Simulation summary

With r²SCAN on HSE06 geometries, we obtain for an aluminum atom occupying a silicon lattice site next to a phosphorus atom occupying a silicon lattice site in hafnon (HfSiO4) (charge +1, spin 1/2, about Cs symmetry, nucleus: P with 4 O at 1.54 Å, part of the defect, 5.23 Å from the atom with the most spin) a net spin on the atom (in its Voronoi cell) of 0.000 electrons. With HSE06 + one-dimensional multiphonon theory, we obtain for a nitrogen atom occupying an oxygen lattice site in theta-Al2O3 (O site with 3 Al ligands, mean bond length 1.79 Å, net spin moment 1 μB when the charge is 0 and 0 μB when it is -1, metastable geometry at charge -1) (remark: depends on where the coupling is taken; such values missed their lab check badly, and real capture can be far faster) a direct multiphonon capture cross-section at 300 K (electron capture at charge 0) of 9e-22 cm², a direct multiphonon capture cross-section at 150 K (electron capture at charge 0) of 5.6e-22 cm², a direct multiphonon capture cross-section at 450 K (electron capture at charge 0) of 2.8e-21 cm², a direct multiphonon capture coefficient at 300 K (electron capture at charge 0) of 1.7e-14 cm³/s and an activation energy of the capture cross-section near 300 K (electron capture at charge 0) of 0.05 eV.